First-principles data

crystal & system & method & remark & quadrupole coupling C_Q of ¹⁷O [MHz] \\
\hline
low-density amorphous InGaZnO4 (5.53 g/cm³) & O atom (bonded to 2 In and 1 Ga at 1.86 to 2.14 Å), quenched sample no. 6, free of defects & HSE06 on r²SCAN geometries & such values missed their lab check; a learned potential made the glass & 4.87 \\